When the reaction O-H* + AlMe2(OiPr) → O-AlMe(OiPr)* + CH4 (first ligand exchange) on α-cristobalite SiO2(101) with single silanols (one OH per surface Si) at 4.9 per nm² (surface supercell of 1.63 nm²) is calculated with r2SCAN+rVV10, the H-C distance at the transition state (a bond that the reaction forms) is 1.57 Å, the Al-O distance at the transition state (a bond that the reaction forms) is 1.89 Å, the O-H distance at the transition state (a bond that the reaction breaks) is 1.12 Å, the Al-C distance at the transition state (a bond that the reaction breaks) is 2.08 Å and the lower bound on the transition state's imaginary frequency is 810 cm-1. We ran r2SCAN+rVV10 on the reaction N-AlMe2* + H → N-AlMe* + CH4 (ligand's removal by a hydrogen atom; following N-H* + AlMe3 → N-AlMe2* + CH4; the grafted Al is bonded to one N and one NH2 of the surface) on AlN(10-10), with one NH2 on each top Al and one H on each top N (0.93 nm² cell) and found that its H-C distance at the transition state (a bond that the reaction forms) is 1.53 Å, its Al-C distance at the transition state (a bond that the reaction breaks) is 2.29 Å and its lower bound on the transition state's imaginary frequency is 1163 cm-1. We ran r2SCAN+rVV10 on the reaction O-H* + HfCp(NMe2)3 → O-Hf(NMe2)3* + CpH (HfCp(NMe2)3 = (cyclopentadienyl)tris(dimethylamido)hafnium) on amorphous Si2N2O substrate exposing 1.7 NH2, 3.4 OH and 3.4 NH sites per square nanometer (supercell area of 1.18 nm²) (remark: one patch of a glass that a learned potential made; the slab has a lower form) and found that its H-C distance at the transition state (a bond that the reaction forms) is 1.29 Å, its Hf-O distance at the transition state (a bond that the reaction forms) is 2.24 Å, its O-H distance at the transition state (a bond that the reaction breaks) is 1.35 Å and its lower bound on the transition state's imaginary frequency is 717 cm-1. When the reaction Et* + H* → C2H6 (ligand's removal by adsorbed hydrogen; following C2H6 → Et* + H*) on bare Ir(111) (1.02 nm² cell) is calculated with r2SCAN+rVV10, the H-C distance at the transition state (a bond that the reaction forms) is 1.52 Å, the H-Ir distance at the transition state (a bond that the reaction breaks) is 2.23 Å, the C-Ir distance at the transition state (a bond that the reaction breaks) is 2.28 Å and the lower bound on the transition state's imaginary frequency is 899 cm-1.